According to HSE06, In3Al2P3Sb2 [#44] has an onset of strong absorption (10 per μm) of 2.502 eV, a reflectance at 589 nm of 32.20 %, a refractive index at 589 nm of 3.610, an extinction coefficient at 589 nm of 0.211, a refractive index at 193 nm of 1.264 and an extinction coefficient at 193 nm of 2.478. At the r2SCAN level, Rb2KNb3O9 [#156] (at 6 gigapascals) shows an onset of strong absorption (10 per μm) of 3.547 eV, a reflectance at 589 nm of 17.36 %, a refractive index at 589 nm of 2.429, an extinction coefficient at 589 nm of 0.000, a refractive index at 193 nm of 0.804 and an extinction coefficient at 193 nm of 0.819. In experiments on CuInS2 (chalcopyrite, I-42d), the refractive index is 2.6. At the r2SCAN level, CuAu-ordered copper indium sulfide [#115] shows an onset of strong absorption (10 per μm) of 1.936 eV, a reflectance at 589 nm of 26.21 %, a refractive index at 589 nm of 2.931, an extinction coefficient at 589 nm of 0.661, a refractive index at 193 nm of 2.113 and an extinction coefficient at 193 nm of 2.012. According to r2SCAN, CaCdC2O6 [R-3] has an onset of strong absorption (10 per μm) of 5.574 eV, a reflectance at 589 nm of 7.124 %, a refractive index at 589 nm of 1.728, an extinction coefficient at 589 nm of 0.000, a refractive index at 193 nm of 2.079 and an extinction coefficient at 193 nm of 0.290. According to MS0, LiBSe2 [#122] (-1.5% strain along the [001] axis, no transverse cell relaxation) has an onset of strong absorption (10 per μm) of 4.491 eV, a reflectance at 589 nm of 18.43 %, a refractive index at 589 nm of 2.505, an extinction coefficient at 589 nm of 0.000, a refractive index at 193 nm of 3.014 and an extinction coefficient at 193 nm of 2.100. According to PBEsol, pyrochlore bismuth stannate [#227] (uniaxial [110] strain of +1%) has an onset of strong absorption (10 per μm) of 3.453 eV, a reflectance at 589 nm of 20.55 %, a refractive index at 589 nm of 2.659, an extinction coefficient at 589 nm of 0.000, a refractive index at 193 nm of 1.633 and an extinction coefficient at 193 nm of 1.883. At the HSE06 level, FrLiHgS2 [#119] (lattice parameters set to FrLiHgSe2 values) shows an onset of strong absorption (10 per μm) of 2.978 eV, a reflectance at 589 nm of 18.05 %, a refractive index at 589 nm of 2.466, an extinction coefficient at 589 nm of 0.159, a refractive index at 193 nm of 2.235 and an extinction coefficient at 193 nm of 1.220. At the MN15-L level, LiAg2Cl3 [#63] shows an onset of strong absorption (10 per μm) of 4.382 eV, a reflectance at 589 nm of 10.98 %, a refractive index at 589 nm of 1.991, an extinction coefficient at 589 nm of 0.000, a refractive index at 193 nm of 2.013 and an extinction coefficient at 193 nm of 0.639. According to MGGAC, lutetium sulfide [#166] has an onset of strong absorption (10 per μm) of 3.596 eV, a reflectance at 589 nm of 17.56 %, a refractive index at 589 nm of 2.443, an extinction coefficient at 589 nm of 0.000, a refractive index at 193 nm of 2.104 and an extinction coefficient at 193 nm of 1.344. At the BEEF-vdW level, PbBeZn2Te4 [#156] shows an onset of strong absorption (10 per μm) of 2.108 eV, a reflectance at 589 nm of 33.93 %, a refractive index at 589 nm of 3.728, an extinction coefficient at 589 nm of 0.465, a refractive index at 193 nm of 1.195 and an extinction coefficient at 193 nm of 2.073. According to HSE06, magnesium metavanadate [#12] has an onset of strong absorption (10 per μm) of 4.576 eV, a reflectance at 589 nm of 12.69 %, a refractive index at 589 nm of 2.106, an extinction coefficient at 589 nm of 0.000, a refractive index at 193 nm of 2.158 and an extinction coefficient at 193 nm of 1.077. At the r2SCAN level, Sc2AlNbO7 [#12] (ordered C2/m structure with 0% unlike-atom pairs) shows an onset of strong absorption (10 per μm) of 4.647 eV, a reflectance at 589 nm of 11.83 %, a refractive index at 589 nm of 2.049, an extinction coefficient at 589 nm of 0.010, a refractive index at 193 nm of 2.344 and an extinction coefficient at 193 nm of 0.838.